{"compound": "TiGe3C4", "space_group": "P3m1", "method": "PBEsol+DMFT", "largest persistent d-electron local moment in the paramagnet [μ_B]": 0.000, "largest instantaneous d-electron local moment [μ_B]": 1.454}